First-principles data

crystal, space group, case, method, result
CuRu2O6, P321, (10-10) surface, DFT-r2SCAN, adsorption energy E_ads of H at the r2SCAN level -1.19 eV; ΔE_ads(OOH) at the r²SCAN level 3.32 eV; atomic hydrogen adsorption energy minus OOH adsorption energy from the r²SCAN meta-GGA -4.51 eV
Cu2Nb3Tl2 (001), "P2/m, monoclinic", -, DFT-r2SCAN, adsorption energy E_ads of H at the r2SCAN level 0.63 eV
Ag12Cu10I32Li12Se3 (001), "P2, monoclinic", slab: large, DFT-r2SCAN, adsorption energy E_ads of H at the r2SCAN level 1.05 eV; ΔE_ads(CO) at the r²SCAN level -0.92 eV; atomic hydrogen adsorption energy minus CO adsorption energy from the r²SCAN meta-GGA 1.96 eV
Al2Co3Mn (110), "P4/mmm, tetragonal", -, DFT-r2SCAN, adsorption energy E_ads of H at the r2SCAN level -0.88 eV; adsorption energy E_ads of Cl at the r2SCAN level -1.89 eV; hydrogen adsorption energy minus chlorine adsorption energy with the r2SCAN meta-GGA functional 1.01 eV